Cd3HgZnS5 (Cm) / DFT-PBEsol / mean bond length between the S site and its 4 nearest neighbours 2.487 Å
HgZn5S6 (Pm) / DFT (r2SCAN) / mean bond length between the S site and its 4 nearest neighbours 2.374 Å